{"compound": "Be ZIF with Cl at position 2 and N at 4 and 5", "method": "PBE-D3", "ε(0)": 2.08, "mass density [g/cc]": 1.14, "largest cavity diameter [Å]": 8.92}